{"compound": "elementary step MoCl5* → MoCl4* + Cl* on Si-covered Mo(321) with 5.4 preadsorbed Si atoms per nm²", "system": "cell cross-section 1.11 nm^2", "method": "RPBE//rev-vdW-DF2", "remark": "an adsorbed state may be short-lived; it may split as it lands", "activation barrier from the adsorbed reactant [eV]": 0.07}
{"compound": "the reaction CH3OH* → CH3* + OH* on Ir(111) precovered with 3.1 acac per nm²", "system": "1.61 nm² cell, acac: acetylacetonate", "method": "RPBE//rev-vdW-DF2", "remark": "the layer has a lower arrangement that the search missed; the search may have missed a lower arrangement of the layer; only an estimate, as no saddle converged", "activation barrier from the adsorbed reactant [eV]": 2.57, "energy of the transition state relative to the gas-phase reactant [eV]": 2.64}